DFT results

monoclinic In2CaSr2As4 (C2/m); MS1 (remark: doubtful: it includes the strain energy of another functional's geometry); energy of mixing from Sr3In2As4 and Ca3In2As4 in the C2/m structure: -3.226 meV/atom